DFT results

| crystal | case | method | remark | result |
|---|---|---|---|---|
| solid Ti(C5H5)2(CH3Se)2 (CH3Se has SMILES C[Se-]) | molecular crystal, space group P41212, 4 formula units per primitive cell | rev-vdW-DF2 | this method missed its lab check on differences between like compounds; this functional's sublimation energies depend on the pseudopotentials | electronic sublimation energy (no vibrational corrections) 125.5 kJ/mol; Δ_subH at 298 K 121.1 kJ/mol; ΔE (crystal → unrelaxed gas-phase molecules) 128.6 kJ/mol; energy change on relaxing an isolated molecule from its crystal geometry -3.1 kJ/mol |
| solid Al(iPr-guan)2Cl | molecular crystal, space group P21/c, 4 formula units per primitive cell | rev-vdW-DF2 | this method missed its lab check on differences between like compounds; this functional's sublimation energies depend on the pseudopotentials | electronic sublimation energy (no vibrational corrections) 143.9 kJ/mol; Δ_subH at 298 K (approximated by static Δ_subE − 2RT) 139.0 kJ/mol; ΔE (crystal → unrelaxed gas-phase molecules) 154.4 kJ/mol; energy change on relaxing an isolated molecule from its crystal geometry -10.4 kJ/mol |
| solid Hf(C8H11)2Cl2 (C8H11 has SMILES Cc1c[c-](C)cc1C) | molecular crystal, space group C2/c, 2 formula units per primitive cell, hypothetical packing copied from the Zr analogue | r²SCAN+rVV10//rev-vdW-DF2 | the same calculation in rev-vdW-DF2 missed its lab check on differences between like compounds | electronic sublimation energy (no vibrational corrections) 140.5 kJ/mol; Δ_subH at 298 K (approximated by static Δ_subE − 2RT) 135.5 kJ/mol |
| sublimation Ga2(C7H8NO)2(Me)4(s) → Ga2(C7H8NO)2(Me)4(g) (C7H8NO has SMILES CC([O-])c1ccccn1) | molecular crystal, space group P2/c, 2 formula units per primitive cell | PBE0-D4//rev-vdW-DF2 | the same calculation in rev-vdW-DF2 missed its lab check on differences between like compounds | electronic sublimation energy (no vibrational corrections) 146.3 kJ/mol; Δ_subH at 298 K (approximated by static Δ_subE − 2RT) 141.4 kJ/mol; change in D4 dispersion energy on sublimation (static, gas minus crystal) 159.8 kJ/mol |
| crystalline Cr(C6H6)(CO)3 | molecular crystal, space group P21/m, 2 formula units per primitive cell | PBE0-D4//rev-vdW-DF2 | the same calculation in rev-vdW-DF2 missed its lab check on differences between like compounds | electronic sublimation energy (no vibrational corrections) 98.4 kJ/mol; Δ_subH at 298 K 92.1 kJ/mol; change in D4 dispersion energy on sublimation (static, gas minus crystal) 83.9 kJ/mol |
| the sublimation 1/2 Zr2(NMe2)8(s) → ZrC8H24N4(g) | molecular crystal, space group C2/c, 2 formula units per primitive cell, hypothetical packing copied from the Hf analogue | r²SCAN-D4//rev-vdW-DF2 | the same calculation in rev-vdW-DF2 missed its lab check on differences between like compounds | electronic sublimation energy (no vibrational corrections) 100.1 kJ/mol; Δ_subH at 298 K 93.9 kJ/mol |
| solid In2(C4H10N2O2)(Me)4 (C4H10N2O2 has SMILES CN([O-])CCN(C)[O-]) | molecular crystal, space group Pbcn, 4 formula units per primitive cell, hypothetical packing copied from the Ga analogue | r²SCAN+rVV10//rev-vdW-DF2 | the same calculation in rev-vdW-DF2 missed its lab check on differences between like compounds; the real compound may be bridged, and far less volatile | electronic sublimation energy (no vibrational corrections) 115.4 kJ/mol; Δ_subH at 298 K (approximated by static Δ_subE − 2RT) 110.4 kJ/mol |
| process 2 Cu(OAc)(cr) → Cu2C4H6O4(g) | chain structure, space group P21/m, 4 formula units per primitive cell | rev-vdW-DF2 | this method missed its lab check on differences between like compounds; a free molecule has an imaginary mode; this functional's sublimation energies depend on the pseudopotentials | electronic sublimation energy (no vibrational corrections) 128.6 kJ/mol; Δ_subH at 298 K 122.8 kJ/mol |